DFT results

Compound & Functional & Remark & Site-to-site jump frequency per path along the easiest direction at 25 °C [s⁻¹] & Site-to-site jump frequency per path along the easiest direction at 100 °C [s⁻¹] & Site-to-site jump frequency per path along the easiest direction at 250 °C [s⁻¹] & Site-to-site jump frequency per path along the easiest direction at 400 °C [s⁻¹] \\
\hline
single Ru adatom on Sn-substituted Mo(110) (Sn in 1/4 of the top layer) & transition-state theory on PBEsol with r2SCAN+rVV10's prefactor & not checked against measurements; the added element's arrangement is assumed & 2.4e-10 & 5.4e-06 & 0.50 & 280 \\
a single Mo adatom on two layers of pseudomorphic Au on Ru(0001) & transition-state theory on PBEsol & not checked against measurements; the added element's arrangement is assumed; the prefactor is assumed, and may be tenfold off & 2.2e+06 & 5.4e+07 & 2.3e+09 & 1.9e+10 \\
single Cu adatom on Sb-substituted W(110) (Sb in 1/4 of the top layer) & transition-state theory on r2SCAN+rVV10 & not checked against measurements; a lower route may have been missed; the added element's arrangement is assumed & 0.34 & 140 & 130000 & 5.9e+06 \\
single Ru adatom on Co-substituted Cu(100) (Co in 1/4 of the top layer) & transition-state theory on PBEsol & not checked against measurements; a lower route may have been missed; the added element's arrangement is assumed & 2e-14 & 4e-09 & 0.0043 & 9.4 \\
isolated Mo adatom on 2 ML of pseudomorphic W on Ta(110) & transition-state theory on r2SCAN+rVV10 & not checked against measurements; the added element's arrangement is assumed & 0.012 & 8.2 & 14000 & 910000 \\
a single Mo adatom on Rh(100) & transition-state theory on r2SCAN+rVV10 & this method missed its lab check on barriers; the program warned about an electronic state & 1.1e-09 & 2.3e-05 & 1.9 & 1000 \\